Computed values

Formula  Symmetry  System  Method  Result
Ca₇Bi₃O₂  I4/mmm  -  DFT-PBEsol  density of states N(E) averaged over approximately EF ± 0.4 eV 0.427 states/eV per atom
Al₂SiSe  I-42d  P = 4 GPa  MACE-MPA-0 (machine-learned potential)  cell volume per atom 22.4 Å³ per atom